Formula & Space group & Case & Functional & Work function Φ [eV] \\
\hline
CaYIr2Ga(100) surface & Imm2, no. 44 & film thickness 10.1 Å & HSE06 hybrid DFT & 3.31 \\
MgSc4AgZn2(11-20) surface & R-3m, no. 166 & film thickness 4.8 Å & HSEsol & 3.81 \\